Computed values

| Formula | Case | Functional | Remark | Result |
|---|---|---|---|---|
| non-crystalline In–Ga–Zn oxide with [In]:[Ga]:[Zn] = 2:1:3 | In atom (bonded to 5 O at 2.04 to 2.30 Å), no defects, quench #7 | LAK on r2SCAN geometries | such values missed their lab check, which had only other elements; a learned potential made the glass | ¹¹⁵In C_Q 394 MHz |
| α-cristobalite SiO2(101) with a surface OCH3 density of 4.9 nm⁻² | Al atom (in CH3AlCl; bonded to C and Cl, and to 2 O of the surface) of reacted AlMe2Cl (split into CH3AlCl (on O) and C2H6 (with CH3 from the slab, with no bond to the surface)), coverage = 0.61/nm2 | r2SCAN+rVV10 | other products may be lower | Al-C bond distance 1.94 angstrom; Al-Cl bond distance 2.15 angstrom; shortest adsorbate–surface Al–O distance 1.73 angstrom; longest Al–O bond length to the surface 1.98 angstrom; height above the topmost non-hydrogen atom of the adsorbate-free surface -0.1 angstrom |
| reactant complex of the gas-phase ligand exchange MoHCp(CO)3 + AlCl3 → MoCpCl(CO)3 + AlHCl2 | total electron spin 0 | PBE0-D3(BJ)//ωB97X-D3(BJ) | not checked against measurements | relative enthalpy ΔH at 298 K (isolated reactants taken as zero) -71.1 kJ mol⁻¹ |
| the gas-phase protolysis TaH3Cp2 + CH3SH → TaH2(CH3S)Cp2 + H2 | - | ωB97X-D3(BJ) | - | entropy of the singlet transition state relative to the separated reactants at 298 K and 1 bar -165.4 J/(mol K); ΔE_ZPE (singlet TS minus separated reactants) 2.2 kJ mol⁻¹ |